Mo2Hf2CN3 (space group R-3m, No. 166) by DFT (PBEsol) -> formation energy per atom -0.90 eV atom⁻¹